TlHg3O2F3 (space group P63mc) by r²SCAN+rVV10 -> net spin moment 0.00 μB/atom
KMn2AsTe (space group I4mm) by r²SCAN+rVV10 -> net spin moment 0.00 μB/atom
SmRu2Al2B (space group P4/mmm) by r2SCAN (remark: 4f moments left out) -> net spin moment 0.00 μB/atom
ZrNb2O7 (space group P2/c) by r²SCAN+rVV10 -> net spin moment 0.00 μB/atom
IrAsP (space group P2_1/c) by r2SCAN -> net spin moment 0.00 μB/atom
Cr2IrSe5 (space group C2/m) by r²SCAN+rVV10 (remark: the magnetic order is undecided) -> net spin moment 0.00 μB/atom
Fe2MoO6 (space group P-1) by r²SCAN+U -> net spin moment 0.00 μB/atom
Al(NO3)2F (space group P4bm) by r²SCAN+rVV10 -> net spin moment 0.00 μB/atom
NaTiHg (space group P2_1/c) by r2SCAN (remark: the magnetic order is undecided) -> net spin moment 0.00 μB/atom
Sr5GeP2 (space group P2_1/c) by HSE06 -> net spin moment 0.00 μB/atom
Na9In6VS16 (space group P2) by HSE06 -> net spin moment 0.00 μB/atom
WMo2N (space group Cmcm) by r2SCAN -> net spin moment 0.00 μB/atom
Ra2SiO4 (space group P-3m1) by r2SCAN -> net spin moment 0.00 μB/atom
GaTiN2 (space group R3m) by r2SCAN -> net spin moment 0.00 μB/atom
Au2Hf2O5 (space group Pmn2_1) by r2SCAN (remark: the magnetic order is undecided) -> net spin moment 0.01 μB/atom
Zr3TiN5 (space group P6_3/mmc) by r2SCAN -> net spin moment 0.00 μB/atom